rev-vdW-DF2 predicts that ordered PtSe0.5S0.5 (No. 69) (remark: without LO-TO splitting) has an ω_max(Γ) of 385 cm^-1. DFT-LDA predicts that SrCa4CdSe6 (strontium calcium cadmium selenide) (No. 12) has a theoretical VBM–CBM gap of 1.7 eV. GGA-PBEsol gives Al8NP7 (No. 115) (remark: doubtful) a static dielectric constant ε0 of 11. r²SCAN50 gives Cs2NaRhF6 (cesium sodium rhodium fluoride) (No. 225) a theoretical VBM–CBM gap of 8.9 eV. TM predicts that Sc4Ti2MgZnN2 (No. 139) has an electronic DOS in a window of about ±0.4 eV centered on the Fermi energy of 0.650 states/eV per atom. r²SCAN+SOC gives wurtzite InSb (+5.4% shear strain between [1-100] and [0001]) an elastic strain energy of 5.627 meV/atom and a τ of 0.952 GPa. r²SCAN predicts that BaSrCa2P2O (No. 107) (-0.5% uniaxial strain along [001]) has an average volume per atom of 25 Å3/atom. DFT-LDA gives cubic InN (+2.4% uniaxial strain along [111]) an elastic strain energy of 5.613 meV/atom and a uniaxial stress σ (positive in tension) of 5.174 GPa. GGA-PBEsol gives Zn4P2IBr (No. 82) a bulk modulus B of 46 GPa. GGA-PBEsol gives CaSiTeO6 (No. 188) (+3% uniaxial strain along [0001]) a frequency of the lowest Γ-point optical mode (negative values denote imaginary frequencies) of 56.34 cm^-1, a one-third of the trace of the high-frequency dielectric tensor of 3.449, a long-wavelength refractive index n∞ averaged over polarisation directions of 1.857 and a ne − no of -0.171. HSEsol predicts that AgHg2GaTe4 (silver mercury gallium telluride) (No. 121) (+1.2% biaxial strain in the (001) plane) has an average volume per atom of 32 Å3/atom. BEEF-vdW predicts that Zn3PCl3 (Pm) has a ΔHf of -0.9 eV atom⁻¹. PET-OMAD-S (machine-learned potential) predicts that intermetallic SrPdPt3Ag (No. 160) has an average volume per atom of 18 Å3/atom. DFT-LDA gives ordered MoS1.5Se0.5 (No. 6) (remark: doubtful: it includes the strain energy of another functional's geometry) a ΔHf of -0.8 eV atom⁻¹. r²SCAN gives HfPtZnCu (I-4m2) an average volume per atom of 15 Å3/atom. SevenNet-l3i5+D3(BJ) (machine-learned potential) gives Ca2Al2Se5 (calcium aluminum selenide) (No. 164) a frequency of the lowest Γ-point optical mode (negative values denote imaginary frequencies) of 40.94 cm^-1.